## KFe2F7 (Cmmm)
PBE+U results
average volume per atom: 13.2 Å3/atom

## ZrTiO4 (I-4m2), +1% biaxial strain in the (001) plane
DFT (PBEsol) results
average volume per atom: 12.9 Å3/atom